DFT results

Within BEEF-vdW, TaNbNi2Al4 in Cm is found to have a density of states within about 0.2 eV of the Fermi level of 0.752 states/eV per atom.

A (110)-oriented surface of Mg5NiZn4 in P4/mmm (9.0 Å thick film) was studied in PET-OMat-S (machine-learned potential) (remark: doubtful: the cells may differ in a second way, such as a distortion that only some of them made, so their differences needn't come from the stated change), where its surface energy equals 0.73 J/m2.

The (110) surface of VMnRuZn in F-43m (6.2 Å film) was studied in DFT-PBEsol (remark: doubtful), where its work function equals 4.73 eV.

calcium orthostannate in Pbam was studied in DFT-HSE06, where its calculated widest gap near the Fermi level equals 4.490 eV and its calculated gap between filled and empty levels equals 4.490 eV. In the lab, it shows a band gap of 5.05 eV.

Within DFT (LDA), Sb substituting for Te in CsRbHgTe in F-43m (1 of 8 replaced) (remark: doubtful: differences from other cells or methods may come from unequal k-meshes, smearings or other settings) is found to have a largest spin moment on one atom of 0.850 μB.

Within TASK, a (100)-oriented surface of Al3PAs2 in I-4m2 (7.9 Å thick film) is found to have an electron affinity of 3.88 eV.

Within DFT-HSE06, a (110)-cut slab of VPd2Cu (t ≈ 8 Å, outermost Cu atoms replaced with Li) is found to have a calculated band gap of 0.00 eV.

A neutral Ge vacancy (site 6 of 9) in ordered Ge0.5625Si0.4375 in Pmm2 (simulation box of 32 atoms) was studied in optPBE-vdW, where its calculated gap between filled and empty levels equals 0.000 eV.